DFT results

formula	symmetry	system	functional	substitution energy [eV]
Ag₁₇Cu₃	P1	Cd-on-Ag substitution (CdAg) (site 13 of 17), 1 in 34	DFT-r2SCAN	-0.17